Simulation summary

* VMnCoSi(110) surface in F-43m, 4.0 Å film: vdW-DF (remark: doubtful) density of states within about 0.2 eV of the Fermi level 0.838 states/eV per atom, spin polarisation near the Fermi level -33.39 %, largest spin moment on one atom 1.389 μB
* Mg2Ag3In(10-10) surface in P-3m1, 4.1 Å film: GGA-PBEsol density of states within about 0.2 eV of the Fermi level 0.385 states/eV per atom
* CoPt2Pd(110) surface in P4/mmm, 5.7 Å film: GGA-PBEsol density of states within about 0.2 eV of the Fermi level 1.385 states/eV per atom, spin polarisation near the Fermi level -33.74 %, largest spin moment on one atom 2.057 μB
* FeCoPtNi(11-20) surface in R3m, 7.8 Å film: vdW-DF-C09 density of states within about 0.2 eV of the Fermi level 1.239 states/eV per atom, spin polarisation near the Fermi level -66.91 %, largest spin moment on one atom 3.032 μB
* L12 Fe3Ni in Pm-3m, (111) surface, 8.0 Å film: rVV10 density of states within about 0.2 eV of the Fermi level 1.362 states/eV per atom, spin polarisation near the Fermi level -18.43 %, largest spin moment on one atom 2.581 μB
* Ir2Co3Ag in P3m1, (11-20) surface, 6.6 Å film: GGA-PBEsol density of states within about 0.2 eV of the Fermi level 1.224 states/eV per atom, spin polarisation near the Fermi level -31.20 %, largest spin moment on one atom 1.928 μB
* LaAgZn2(001) surface in Pnma, 10.2 Å film: r²SCAN density of states within about 0.2 eV of the Fermi level 0.696 states/eV per atom
* Ti5Ru3, slab model of the (110) surface, about 9 Å thick, with Mn for the outermost Ru: SOGGA density of states within about 0.2 eV of the Fermi level 0.960 states/eV per atom
* ScFeAl2 in P4/mmm: r2SCAN+rVV10 density of states within about 0.2 eV of the Fermi level 0.417 states/eV per atom, mean Fermi velocity 4.268 10⁵ m/s, spin polarisation near the Fermi level 4.52 %, largest spin moment on one atom 2.331 μB
* Tl2CrF6(11-20) surface in P-3m1, 8.7 Å film: WC density of states within about 0.2 eV of the Fermi level 0.673 states/eV per atom, spin polarisation near the Fermi level 100 %, largest spin moment on one atom 1.932 μB
* Eu2PBr(10-10) surface in R-3m, 6.1 Å film: GGA-PBEsol (remark: doubtful) density of states within about 0.2 eV of the Fermi level 2.248 states/eV per atom
* TiTaMoRh(110) surface in F-43m, 11.1 Å film: optB88-vdW density of states within about 0.2 eV of the Fermi level 0.666 states/eV per atom